Simulation summary

With r²SCAN on HSE06 geometries, we obtain for $\mathrm{Al_{In}}$–$\mathrm{Mo_{In}}$ in bixbyite In$_2$O$_3$ (Ia$\bar{3}$, no. 206) (charge +2, spin 1/2, on the In site with 6 O at a mean 2.18 Å and the In site with 6 O at a mean 2.19 Å, about C1 symmetry, nucleus: In with 6 O at 2.11 to 2.27 Å, 3.34 Å from the atom with the most spin) an indium-115 quadrupole coupling constant eQV_zz/h of 129 MHz and a site spin magnetisation (Voronoi-cell integration) of 0.012 electrons.